DFT results

[rev-vdW-DF2] splitting of surface-bound MoOCl4 into adsorbed MoOCl3 and one chlorine adatom on the silicon-terminated (112) face of tetragonal MoSi2 precovered with 7.3 hydrogen atoms per square nanometer, in-plane cell area 1.24 nm² (remark: the saddle has no imaginary mode on a rigid slab; the surface itself rearranges; the layer rearranges into a higher form than its reference, and a lower one may exist): Mo-Cl distance in the transition state (breaking bond) = 3.37 Å, net Bader charge on the adsorbate in the transition state = -1.69 e, zero-point correction to the forward barrier = -0.01 eV
[rev-vdW-DF2] MoCl3–Cl bond-breaking step MoCl4* → MoCl3* + Cl* on Si-terminated Mo3Si(110) with 7.4 CH3 nm⁻² preadsorbed, in-plane cell area 1.35 nm² (remark: the layer has a lower arrangement that the search missed; the layer rearranges into a higher form than its reference, and a lower one may exist): Mo-Cl distance in the transition state (breaking bond) = 3.08 Å, magnitude of the transition state's imaginary frequency (rigid slab) = 70 cm-1, net Bader charge on the adsorbate in the transition state = -1.21 e, zero-point correction to the forward barrier = 0.03 eV